Computed values

According to r²SCAN, the (10-10) face of lithium ytterbium copper phosphide (LiYbCu$_2$P$_2$) (P-3m1) (film thickness 6.8 Å) (remark: doubtful) has an electronic DOS in a window of about ±0.2 eV centered on the Fermi energy of 0.913 states/eV per atom.
At the r²SCAN level, Y$_4$RuCu$_3$ intermetallic (P4/mmm) shows an electronic DOS in a window of about ±0.2 eV centered on the Fermi energy of 0.631 states/eV per atom.
According to GGA-PBEsol, tantalum niobium selenide (TaNbSe$_8$) (P422) has an electronic DOS in a window of about ±0.2 eV centered on the Fermi energy of 0.260 states/eV per atom.
According to r²SCAN, La$_4$As$_2$TeS (110) (Imma) (film thickness 9.2 Å) (remark: doubtful) has an electronic DOS in a window of about ±0.2 eV centered on the Fermi energy of 0.356 states/eV per atom.